First-principles data

Mn2FePt9 [P-3m1] by PBEsol -> ρ_calc 18.37 g/cm³, average nearest-neighbor distance 2.728 angstrom, a 5.468 angstrom, c lattice constant 6.708 angstrom, ⟨d⟩ from the Fe site to its 12 NNs 2.731 angstrom
trigonal ordered PbSi0.5Ge0.5C [P3m1, #156] by HSE06 (remark: doubtful: the cell and its end members may not have kept one structure) -> mixing energy relative to Pb2SiGe3 and Pb2SiC3 in the P3m1 structure -56.98 meV per atom
Ca6Al3GaAs8 [P1] by r²SCAN -> ρ_calc 3.775 g/cm³, average nearest-neighbor distance 2.608 angstrom, a 6.636 angstrom, length of lattice vector b 8.225 angstrom, c lattice constant 8.235 angstrom, mean interatomic distance between aluminum and its 4 nearest neighbouring atoms 2.469 angstrom
rhombohedral Rb2AuBr [R-3m, #166] by SevenNet-0+D3(BJ) (machine-learned potential) (remark: doubtful: it relaxed to a cell whose proportions differ from the given one's by over 8%) -> formation energy per atom -1.07 eV/atom
monoclinic Au2P2Se3O [Cm, #8] by rVV10 -> θD from elastic constants 162.6 K
tetragonal HfNb3Ru2Zn2 [I4mm, #107] by PET-OMAD-S (machine-learned potential) -> θD from elastic constants 283.6 K
hexagonal Pt3InSb [P-6m2, #187] by HSE06 -> electronic density of states near the Fermi level (within about 0.2 eV) 0.348 states/eV per atom
rhombohedral ZnIn2SiO6 [R3, #146] by r²SCAN -> a 5.195 angstrom, c lattice constant 13.64 angstrom, ρ_calc 6.548 g/cm³, average nearest-neighbor distance 1.890 angstrom